Simulation summary

We ran HSE06+D3(BJ) on S6SeTeTi4 (Cm, No. 8) (remark: doubtful: it includes the strain energy of another functional's geometry) and found that its excess enthalpy over a mechanical mixture of Pm Ti2S3Se and Pm Ti2S3Te is 3.801 meV per atom.